Calculated properties

monoclinic TiSnS2Se2 [Pm, No. 6] (at 2 GPa) was studied in r2SCAN+D3(BJ), where its longest Sn bond length in the first coordination shell equals 2.645 Å and its volume change equals -5.618 %.
Within r2SCAN meta-GGA, orthorhombic SnGe [Pmna, No. 53] (+1% uniaxial strain along [010]) is found to have a longest Sn bond length in the first coordination shell of 2.835 Å and a mean transverse normal strain of -0.233 %.
Within r2SCAN meta-GGA, ε-Cu3Sn [Pmmn, No. 59] (-1.2% biaxial strain in the (010) plane) is found to have a longest Sn bond length in the first coordination shell of 2.787 Å and a (010) out-of-plane strain of 1.510 %.
orthorhombic SnSi5 [Imm2, No. 44] (-3% uniaxial strain along [001]) was studied in DFT (PBEsol), where its longest Sn bond length in the first coordination shell equals 2.580 Å and its mean transverse normal strain equals 0.926 %.
mohite (dicopper tin trisulfide) (at 3 GPa) was studied in DFT (PBEsol), where its longest Sn bond length in the first coordination shell equals 2.493 Å and its volume change equals -3.439 %.
Within r2SCAN meta-GGA, orthorhombic PbSnSeS [Pmm2, No. 25] (+1% biaxial strain in the (100) plane) is found to have a longest Sn bond length in the first coordination shell of 3.361 Å and a (100) out-of-plane strain of -0.638 %.
Within r2SCAN+rVV10, ottemannite Sn2S3 [Pnma] (-0.5% biaxial strain in the (001) plane) is found to have a longest Sn bond length in the first coordination shell of 3.408 Å and a (001) out-of-plane strain of 0.556 %.
Au3Sn6BiSb2 [C2/m] (+0.75% uniaxial strain along [001]) was studied in r2SCAN meta-GGA, where its longest Sn bond length in the first coordination shell equals 3.141 Å.
orthorhombic WSnO4 [Pnna, No. 52] (+1% biaxial strain in the (001) plane) was studied in HSE06 hybrid DFT, where its longest Sn bond length in the first coordination shell equals 2.392 Å and its (001) out-of-plane strain equals -0.725 %.
Within HSE06 hybrid DFT, Ca2Ti2SnSiO10 [C2] (+1.5% biaxial strain in the (010) plane) is found to have a longest Sn bond length in the first coordination shell of 1.926 Å and a (010) out-of-plane strain of -0.994 %.
Within r2SCAN meta-GGA, triclinic AgCuCdSnSeS3 [P1, No. 1] (-3% biaxial strain in the (010) plane) is found to have a longest Sn bond length in the first coordination shell of 2.549 Å and a (010) out-of-plane strain of 3.770 %.
Within r2SCAN meta-GGA, monoclinic La4SnGe3 [Cm, No. 8] (-2% biaxial strain in the (010) plane) is found to have a longest Sn bond length in the first coordination shell of 2.858 Å and a (010) out-of-plane strain of 1.496 %.
Within HSE06 hybrid DFT, monoclinic SnSi7 [Cm, No. 8] (+1.6% biaxial strain in the (001) plane) is found to have a longest Sn bond length in the first coordination shell of 2.602 Å and a (001) out-of-plane strain of -0.968 %.
Within r2SCAN+rVV10, orthorhombic SnS (stannous sulfide) [Cmc21, No. 36] (at 4 GPa) is found to have a longest Sn bond length in the first coordination shell of 2.674 Å and a volume change of -9.667 %.
Within r2SCAN meta-GGA, orthorhombic SnSiO4 [Cmmm, No. 65] (-4.5% biaxial strain in the (001) plane) is found to have a longest Sn bond length in the first coordination shell of 2.010 Å and a (001) out-of-plane strain of 3.520 %.
Within r2SCAN meta-GGA, triclinic SnGe7Si4 [P1, No. 1] (+1.6% biaxial strain in the (001) plane) is found to have a longest Sn bond length in the first coordination shell of 2.636 Å and a (001) out-of-plane strain of -0.565 %.
Sn2O3 [P21/c] (-1.5% biaxial strain in the (001) plane) was studied in r2SCAN meta-GGA, where its longest Sn bond length in the first coordination shell equals 2.232 Å and its (001) out-of-plane strain equals 1.176 %.
Within r2SCAN meta-GGA, orthorhombic Sn3Pb2Si3 [Amm2, No. 38] (at 3 GPa) is found to have a longest Sn bond length in the first coordination shell of 2.859 Å and a volume change of -5.332 %.
Within r2SCAN meta-GGA, BaSnZnSb2 [Cmc21] (at 3 GPa) is found to have a longest Sn bond length in the first coordination shell of 2.977 Å and a volume change of -7.225 %.
orthorhombic Pb2GeSn [Pmm2, No. 25] (at 3 GPa) was studied in r2SCAN meta-GGA, where its longest Sn bond length in the first coordination shell equals 2.829 Å and its volume change equals -6.502 %.
Within HSE06 hybrid DFT, monoclinic SnPb4SeTe4 [C2/m, No. 12] (+2% uniaxial strain along [001]) is found to have a longest Sn bond length in the first coordination shell of 3.183 Å and a mean transverse normal strain of -0.639 %.
monoclinic SnTaNbO6 [Cm, No. 8] (-0.5% biaxial strain in the (001) plane) was studied in HSE06 hybrid DFT (remark: doubtful: two programs disagree under PBEsol), where its longest Sn bond length in the first coordination shell equals 3.043 Å.
Within DFT (PBEsol), monoclinic Sn2GePb5 [Pm, No. 6] (+3% biaxial strain in the (001) plane) is found to have a longest Sn bond length in the first coordination shell of 3.004 Å and a (001) out-of-plane strain of -2.393 %.
monoclinic PbSi3C3Sn [Pm, No. 6] (+1% biaxial strain in the (001) plane) was studied in r2SCAN meta-GGA, where its longest Sn bond length in the first coordination shell equals 2.509 Å and its (001) out-of-plane strain equals -0.588 %.